With DFT (r2SCAN), we obtain for cubic Ag3Ge5P6 (I-43m) (remark: signs depend on the cell's orientation) an electronic term of the EO tensor element r41 of 0.26 pm/V.